{"formula": "tetragonal BaMgBr4", "sg": "I41/a", "xc": "r2SCAN+rVV10 shifted to the HSE06 gap", "long-wavelength refractive index": 1.79, "high-frequency dielectric constant": 3.20, "real part of the complex refractive index at 589 nm": 1.82, "long-wavelength refractive-index anisotropy": 0.001, "Δn at 589 nm": 0.001, "ν_d": 35}
{"formula": "Ce2NiN2", "sg": "I4/mmm", "xc": "r2SCAN", "unscreened free-electron (Drude) plasma energy [eV]": 1.95, "unscreened plasma energy (minimum over polarisation directions) [eV]": 1.12, "lowest plasmon energy ħω_pl [eV]": 13.49, "percentage of solar radiation absorbed by an opaque slab [%]": 56, "luminous transmittance T_lum for a 10 nm thin film [%]": 29, "hyperbolic spectral bandwidth Δ(ħω) [eV]": 0.00}
{"formula": "orthorhombic Sc3Co2Ga9", "sg": "Immm", "xc": "r2SCAN", "net magnetization [μB/atom]": 0.00}
{"formula": "orthorhombic BiAuO3", "sg": "Pbcm", "xc": "r2SCAN", "volume per atom [Å³/atom]": 14.8}